DFT results

| Compound | Symmetry | Case | Functional | Remark | Result |
|---|---|---|---|---|---|
| Ba₂LaTaO₆ | R3̄ | Pd incorporated on the Ta sublattice, 1 out of 4 | PBEsol+SOC | doubtful: the moment doesn't fit the electron count, so bands are partly filled on this k-mesh | net spin moment of the cell 0.807 μB; largest spin moment on one atom 0.239 μB; largest orbital moment on one atom, in size 0.183 μB |
| Hf₂ZrVSe₈ | P2/m | neutral Hf vacancy (site 1 of 2), calculated in a cell of 24 atoms | r2SCAN+D3(BJ) | - | net spin moment of the cell 1.063 μB |